{"formula": "4H-SiC", "sg": "P63mc", "case": "Cl_C-Ga_Si pair, 4H polytype, charge -2, on the C site with 4 Si at 1.88 to 1.90 Å and the Si site with 4 C at 1.88 to 1.89 Å, atom: Cl with 3 Si at 2.13 to 2.60 Å and 1 Ga at 2.30 Å, part of the defect", "xc": "HSE06 ΔSCF on r2SCAN geometries", "remark": "such values missed their lab check, which had only other elements", "core-level Cl 2p binding-energy shift (relative to Cl on C's site at charge +3) [eV]": -3.24}
{"formula": "aqueous [Ce(CH3O3S)(H2O)8]²⁺", "case": "tricapped trigonal prismatic, doublet, ligand bound by 1 sulfuryl O; ligand, in any protonation state: methanesulfonate", "xc": "ωB97M-V/SMD//B3LYP-D4 with 12 explicit outer waters", "total intrinsic atomic orbital charge on the outer waters [e]": 0.50}
{"formula": "hydroxylated monoclinic HfO2(-111), with 2.3 terminal OH and 2.3 bridging OH per nm²", "case": "reaction Ru(dmbd)(CO)3 → Ru(dmbd)(CO)2* + CO (neutral ligand's displacement; dmbd = 2,3-dimethylbutadiene), 1.31 nm² cell", "xc": "HSE06-D3(BJ)//r2SCAN+rVV10", "remark": "not checked against measurements; the barrier may be largely the molecule's release from another site", "activation barrier (from the adsorbed state) [eV]": 1.73, "transition-state energy (relative to the separated reactants) [eV]": 0.63, "reverse barrier (from the adsorbed products) [eV]": 0.66, "overall barrier (largest rise from any state to a later one, desorption included) [eV]": 1.73}
{"formula": "diffusion of the interstitial Al along the Σ5 (210)[001] symmetric tilt grain boundary in rock-salt TiN", "xc": "DFT (PBEsol)", "remark": "not checked against measurements; a path might leave an antisite behind", "migration barrier (along [1-20]) [eV]": 4.03, "migration barrier in the easiest direction minus the bulk's [eV]": -1.47, "migration barrier in the easiest direction minus the bulk's, plus the segregation energy [eV]": -9.03}
{"formula": "bare β-Ga2O3(010)", "case": "surface O atom (bonded to 2 Ga, and to Hf of the adsorbate; 0.1 Å below the adsorbate-free surface's top heavy atom) beside the adsorbed product of the step Hf(NMe2)4 → Hf(NMe2)3* + NMe2*, coverage 0.73 per nm²", "xc": "r2SCAN on r2SCAN+rVV10 geometries", "remark": "the surface is metastable, as it has a lower form; the product may have lower forms", "Bader charge of O (ground state) [e]": -1.31, "Bader charge of O (with the core hole, counting its charge) [e]": -0.80}
{"formula": "the reaction Ti(CH3CH(CH3)O)4* + H* → Ti(CH3CH(CH3)O)3* + CH3CH(CH3)OH* on Si-terminated C54-TiSi2(111) precovered with 13.2 H per nm²", "case": "1.82 nm² cell", "xc": "harmonic transition-state theory on optB88-vdW//rev-vdW-DF2", "remark": "the same calculation in rev-vdW-DF2 missed its lab check on clean surfaces' barriers; the surface itself rearranges; the layer rearranges into a lower form than its reference; the layer has a lower arrangement that the search missed; the layer rearranges into a higher form than its reference, and a lower one may exist; the search may have missed a lower arrangement of the layer; may include a further rebuilding of the surface; the barrier may be too low, as DFT didn't follow the whole path; may be too fast, as any rise to the separated fragments isn't counted", "log10 of the forward rate constant in s⁻¹ (200 °C, per site at unit coverages)": -4.9, "log10 of the forward rate constant in s⁻¹ (300 °C, per site at unit coverages)": -1.7, "log10 of the forward rate constant in s⁻¹ (400 °C, per site at unit coverages)": 0.6}
{"formula": "amorphous In-Ga-Zn oxide (In:Ga:Zn = 1:1:2)", "case": "O atom (bonded to 1 In, 1 Ga and 1 Zn; 3.34 Å from the defect) at an O vacancy (charge 0; the missing O was bonded to 1 In, 1 Ga and 2 Zn; nearest metals Zn at 1.8 Å, In at 1.9 Å, Zn at 1.9 Å, Ga at 2.5 Å and Zn at 3.4 Å)", "xc": "DFT (r2SCAN)", "remark": "not checked against measurements; a learned potential made the glass; with the core hole its sign may differ", "initial-state O 1s binding-energy shift (relative to its element's mean in the defect-free film) [eV]": 0.03, "initial-state O 1s binding-energy shift (relative to the same atom without the defect) [eV]": -0.12}
{"formula": "hydrogen interstitial defect in amorphous In-W-Zn oxide of metal composition In:W:Zn = 3:1:2", "case": "charge +1, as a hydroxyl whose O is bonded to Zn at 1.92 Å, Zn at 2.08 Å, Zn at 2.12 Å, with the next O 1.54 Å from H", "xc": "DFT (r2SCAN)", "remark": "a learned potential made the glass; this method's wavenumbers just missed their lab check", "harmonic O-H stretch wavenumber [cm-1]": 2767, "O-H bond length [Å]": 1.012, "Bader charge of H [e]": 0.63}
{"formula": "Pd2Si", "sg": "P-62m", "case": "Sc migration by the vacancy mechanism, on Pd's site, paired with a vacancy of Pd", "xc": "optB86b-vdW on r2SCAN geometries", "remark": "not checked against measurements; activation energies built on it missed their lab check", "migration barrier (within the (001) plane) [eV]": 1.29, "upper bound on the migration barrier (in all three dimensions) [eV]": 1.93, "top of the highest hop in which the guest moves (above the lowest guest-vacancy pair) [eV]": 1.16}
{"formula": "bare Ru(0001) surface", "case": "band of the Al-O stretch of O bonded to Al, C and Ru (one mode per cell) at the reacting site after the step AlMe2(OiPr) → AlMe(OiPr)* + Me*, 1.0 nm² cell", "xc": "r2SCAN+rVV10", "remark": "the product may have lower forms", "mean length of the stretching bonds [Å]": 1.803, "Cartesian force constant between the bond's two atoms (along the bond) [eV/Å²]": 11.6, "share of the named motion in the band [%]": 48}
{"formula": "O-covered Ni2Al3(10-11) surface with Al termination (atomic O adlayer)", "case": "1.21 nm² cell", "xc": "rev-vdW-DF2", "remark": "not checked against measurements; the surface itself rearranges", "mean formation energy per adsorbate (6.6 per nm², against O2(g)) [eV]": -4.53, "mean formation energy per adsorbate (12.4 per nm², against O2(g)) [eV]": -4.44}
{"formula": "bare Rh(111) surface", "case": "band of the skeletal bend at CH bonded to two C and Co (mixed with the antisymmetric Co-C stretch of CH bonded to two C and Co; 2 modes per cell) at the reacting site after the step CoCp(CO)2 → Co(C5H5)(CO)* + CO*, 1.0 nm² cell", "xc": "r2SCAN+rVV10", "remark": "such values missed their lab check in r2SCAN+rVV10; the product may have lower forms", "harmonic wavenumber (intensity-weighted mean) [cm-1]": 590, "harmonic wavenumber with D in place of H [cm-1]": 518}
{"formula": "zinc-blende GaAs", "sg": "F-43m", "case": "Be on Ga's site next to Se on As's site, charge 0, atom: Be with 3 As at 2.28 Å and 1 Se at 2.39 Å, part of the defect", "xc": "r2SCAN ΔSCF", "remark": "such values missed their lab check, which had only other elements; one k-point can split like atoms by about 0.3 eV; functionals differ on Be's initial-state shifts", "initial-state part of the Be 1s shift (relative to Be on Ga's site at charge -1) [eV]": 0.58, "final-state (screening) part of the Be 1s shift (relative to Be on Ga's site at charge -1) [eV]": 0.12}
{"formula": "amorphous InZnO_x (In/Zn = 2/1)", "case": "In atom (bonded to 5 O and 1 H; to 6 O without the defect; 1.97 Å from the defect) at an O vacancy holding one H (charge +1; as H on metal; the missing O was bonded to 3 In and 1 Zn; nearest metals Zn at 2.0 Å, In at 2.1 Å, In at 2.2 Å, In at 2.8 Å and In at 3.5 Å)", "xc": "LAK on r2SCAN geometries", "remark": "such values missed their lab check, which had only other elements; a learned potential made the glass", "quadrupole coupling C_Q of ¹¹⁵In [MHz]": 71}
{"formula": "reaction Cu(CF3C(O)CC(CF3)O)(cod)* → Cu(cod)* + CF3C(O)CC(CF3)O* on Al/Cu-terminated η2-CuAl(001) (axes b < c < a)", "case": "cod: 1,5-cyclooctadiene", "xc": "harmonic transition-state theory on RPBE//rev-vdW-DF2", "log10 of the forward rate constant in s⁻¹ (200 °C)": 11.0, "log10 of the forward rate constant in s⁻¹ (300 °C)": 11.3, "log10 of the forward rate constant in s⁻¹ (400 °C)": 11.6, "log10 of the backward rate constant in s⁻¹ (300 °C, per site at unit coverages)": 6.6}
{"formula": "amorphous oxide with a metal composition of In:Ga:Zn = 2:1:2", "case": "Zn atom (bonded to 4 O; 2.74 Å from the defect) at interstitial H (charge -1; as H on metal; nearest metals In at 1.8 Å, In at 2.0 Å, Zn at 2.4 Å, Zn at 2.7 Å and In at 3.2 Å)", "xc": "DFT (r2SCAN)", "remark": "such values missed their lab check; a learned potential made the glass; usually not the lowest form at this charge", "quadrupole coupling C_Q of ⁶⁷Zn [MHz]": -21.9, "field-gradient asymmetry η": 0.74}
{"formula": "CuAu-type InGaAs2", "case": "Te_As-V_Ga pair, In and Ga in alternate (001) planes (the real alloy is mostly random), charge -2, atom: As with 1 Ga at 2.43 Å and 2 In at 2.60 Å, 2.2 Å from the defect", "xc": "PBEsol ΔSCF on r2SCAN geometries", "remark": "such values missed their lab check; one k-point can split like atoms by about 0.3 eV", "core-level As 3d binding-energy shift (relative to the perfect crystal) [eV]": -0.88}
{"formula": "Ru2Al3", "sg": "I4/mmm", "xc": "DFT (r2SCAN)", "remark": "not checked against measurements", "bulk ballistic conductance per area at 300 K (along [110]) [×10¹⁵ S/m²]": 0.514}
{"formula": "N at the Σ11 (113)[1-10] symmetric tilt grain boundary in fcc Au", "case": "one solute atom per 0.71 nm²", "xc": "RPBE", "remark": "only its sign in r2SCAN was checked against measurements", "Rice-Wang change in the work of separation per solute atom (negative if embrittling) (solute at its most stable site on either fracture surface) [eV]": -0.92}
{"formula": "a single Mo adatom at a B step (with a triangular microfacet) of Co(0001)", "xc": "transition-state theory on r2SCAN+rVV10 with RPBE's prefactor", "remark": "this method missed its lab check on barriers", "rate per path of hopping along the step's foot (25 °C) [s⁻¹]": 6e+08, "rate per path of hopping along the step's foot (100 °C) [s⁻¹]": 3e+09, "rate per path of hopping along the step's foot (250 °C) [s⁻¹]": 1.8e+10, "rate per path of hopping along the step's foot (400 °C) [s⁻¹]": 5e+10}
{"formula": "pristine Ir(111)", "case": "ordered monolayer of the phosphonic acid C10H6F17O3P (R-PO(OH)2 → RPO3H* + ½ H2, R = 1H,1H,2H,2H-perfluorodecyl), 2.24 molecules per nm², 1 per cell", "xc": "rev-vdW-DF2", "remark": "not checked against measurements; a thicker slab probably binds a little more strongly", "reaction energy per molecule (from the uncoated surface and the gas, negative if favourable) [eV]": -1.59, "reaction energy per area (from the uncoated surface and the gas, negative if favourable) [eV/nm²]": -3.6}
{"formula": "H at an interstitial site in amorphous Sn-Zn oxide (Sn:Zn = 1:2 at. ratio)", "case": "154-atom sample no. 1", "xc": "hybrid DFT (HSE06)", "remark": "a learned potential made the glass; not checked against measurements; the RPA puts such levels lower in energy", "transition level below conduction band (+1/-1, between each charge's most stable site, counting only the hydride at -1) [eV]": -0.79, "transition level below conduction band (+1/-1, between each charge's most stable site) [eV]": -0.46}
{"formula": "α-quartz SiO2", "case": "S_O-F_i pair, charge 0, spin 1/2, about C1 symmetry, nucleus: F with 1 Si at 1.60 Å, part of the defect, 4.23 Å from the atom with the most spin", "xc": "r2SCAN on HSE06 geometries", "net spin on the atom (in its Voronoi cell) [electrons]": 0.001}
{"formula": "cubic InP", "sg": "F-43m", "case": "V_In-mediated Hf_In diffusion, path: the lowest for long-range travel, charge -2", "xc": "hybrid DFT (HSE06)", "remark": "the same calculation in r2SCAN missed its lab check", "lowest principal value of the saddle's elastic dipole less the ground state's orientation average (positive if it expands the crystal) [eV]": -3.6, "middle principal value of the saddle's elastic dipole less the ground state's orientation average (positive if it expands the crystal) [eV]": 0.4, "highest principal value of the saddle's elastic dipole less the ground state's orientation average (positive if it expands the crystal) [eV]": 4.2}